- IGZO [P2/m], complex of nitrogen on the oxygen site and tin on the gallium site (N_O–Sn_Ga), Ga and Zn ordered in rows, charge +1, spin 1/2, on the O site with 2 Ga and 2 Zn at a mean 2.03 Å, about C1 symmetry, nucleus: O with 2 Ga at 1.88 to 2.23 Å and 2 Zn at 1.95 to 1.99 Å, 2.72 Å from the atom with the most spin: HSE06 principal ¹⁷O hyperfine value (smallest in size) -9.55 MHz, principal ¹⁷O hyperfine value (middle in size) -9.72 MHz, principal ¹⁷O hyperfine value (largest in size) -34.4 MHz, core-polarization part of the isotropic ¹⁷O hyperfine coupling 6.61 MHz
- silicon carbide [F-43m], shear displacement of 1/2[1-10] across the (111) slip plane, shuffle plane, 3% compression along the slip-plane normal, work done against that constant stress included: LDA on r2SCAN geometries (remark: not checked against measurements) unstable stacking fault energy (also relaxed sideways) 3444 mJ/m²
- H2O adsorbed on a free monolayer of MoS2, coverage 0.72 per nm², intact: r2SCAN+rVV10 net Bader charge on the adsorbate 0.00 e, vacuum level shift on adsorption 0.23 eV
- single La interstitial in amorphous SiO2 containing one OH group for every six Si atoms, total charge +1, sample mean over the set of cells: r2SCAN (remark: not checked against measurements; the glass is a bond-switching model; a saddle is unconfirmed; a lower path may be missing) barrier to migrate 10 Å from its lowest site 5.28 eV
- amorphous indium gallium oxide with an atomic In:Ga ratio of 1:5, O atom (bonded to 1 In and 2 Ga at 1.82 to 2.10 Å), sample 1, generated by quenching, no defect introduced: r2SCAN (remark: such values missed their lab check; a learned potential made the glass) quadrupole coupling C_Q of ¹⁷O 4.83 MHz, field-gradient asymmetry η 0.48
- N(CH3)3 on the mixed aluminum/scandium-terminated Al3Sc (111) surface: optB88-vdW//rev-vdW-DF2 (remark: the same calculation in rev-vdW-DF2 missed its lab check) adsorption energy (negative if bound) -1.09 eV, formation energy (against CH4(g), NH3(g) and H2(g)) 1.52 eV
- gaseous MoCl2Br2, name: dibromodichloromolybdenum: B2GP-PLYP-D3(BJ)//ωB97X-D3(BJ) (remark: not checked against measurements) vertical ionization energy 8.37 eV, adiabatic ionization energy 8.33 eV, vertical electron affinity 1.93 eV, adiabatic electron affinity 2.68 eV, anion vertical detachment energy 3.33 eV
- Si2ON2 [Cmc21], Li on Si's site: r2SCAN with HSE06 band edges + a polaron self-interaction correction (remark: an unsure finite-size correction; a charge may not be stable; the host's gap may be too narrow; the carriers probably lie mostly on the host's atoms) transition level above valence band (-2/-3) 3.55 eV, transition level below conduction band (-2/-3) 3.07 eV
- the aqueous equilibrium [Cu(H2O)4]⁺ + CH4N2O ⇌ [Cu(CH4N2O)(H2O)2]⁺ + 2 H2O, ligand, in any protonation state: urea: LC-ωPBE-D3(BJ)/SMD//B3LYP-D4 with no outer waters (remark: the same calculation in ωB97M-V/SMD missed its lab check; the method's mean absolute error on like measurements is 8.8 log units) log10 of the binding constant at 25 °C 2.2
- peroxo species hosting self-trapped holes (charge state +2) in the amorphous phase of Ga2O3, mean of sites at the valence band edge: DD-PBE0 (remark: a learned potential made the glass; not checked against measurements, and a related check on crystals missed) transition level below conduction band (+2/0) 2.97 eV, transition level above valence band (+2/0) 1.86 eV
- OH-terminated wz-CoO(0001), 5.7 bridge-bonded OH per nm², a model for cobalt's native oxide, reaction HfCl4 → HfCl3* + Cl* at a full inhibitor layer of acetylacetone (enol) (bound by Hacac + OH* → C5H7O2* + H2O; 2.8 per nm²), less one molecule per cell,, 1.40 nm² supercell, gas pressure 10 Pa: transition-state theory on r2SCAN+rVV10 (remark: not checked against measurements; an unconfirmed saddle; with estimated vibrations) log10 of the prefactor of the reaction from the adsorbed state in s⁻¹ (250 °C) 13.1
- polar Pca2₁ phase of ZrO2 with 6.25 cat.% Sr and compensating vacancies on 3.12% of O sites, (001) thin film under +2% biaxial strain, one quasirandom Zr30Sr2O62 supercell: r2SCAN+rVV10 volume per cation site 35.39 Å³, mean polar displacement of the anions from their fluorite sites 0.250 Å, mean in-plane stress (positive if tensile) 7.1 GPa